Simulation summary

compound & system & functional & result \\
\hline
the gas-phase protolysis Al(CH3CH(CH3)O)(CH3)2 + PH3 → Al(CH3CH(CH3)O)(CH3)(PH2) + CH4 & - & ωB97X-D3(BJ) & new Al–P bond length in the first product 2.32 angstrom; Al-P Mayer BO (bond formed, product 1) 1.07; q$_{Hirshfeld}$(Al) in product 1 0.54 e; H-C bond length in the second product (bond formed by the reaction) 1.10 angstrom; MBO(H–C) for the new bond in the second product 1.00 \\
the second transition state in the aqueous oxidation of the Al-P bond of AlCl2(H2O)-PH2 (a cluster model of AlP) by Br2 & 3 further explicit waters, etchant at 1 mol/L, multistep oxidation; at this point: Al-P breaks & B3LYP-D4/C-PCM & aluminum–phosphorus separation along the bond to the leaving group 3.471 angstrom; modulus of the imaginary frequency ω$_i$ 174 cm^-1 \\